CH on Se's site in free-standing monolayer PdSe2 (pentagonal); rev-vdW-DF2 (remark: not checked against measurements); formation energy when neutral (from graphite, H2 gas and solid Se): 2.78 eV
B interstitial within a freestanding 1T-PtSe₂ monolayer; r2SCAN+rVV10 (remark: not checked against measurements); formation energy when neutral (from α-B): 1.24 eV
Nb on W's site beside F on S's site in free-standing monolayer 2H-WS₂; rev-vdW-DF2 (remark: not checked against measurements); formation energy when neutral (from bcc Nb, F2 gas, bcc W and α-S): -2.32 eV
Si on S's site in free-standing monolayer 1T-ZrS2; r2SCAN+rVV10 (remark: depends on the cell's size; a carrier spreads over the cell; a lower bound, as the guest's own compounds aren't counted; not checked against measurements); formation energy when neutral (Zr-rich, with Si from diamond-structure Si): 2.16 eV; formation energy when neutral (S-rich, with Si from diamond-structure Si): 4.76 eV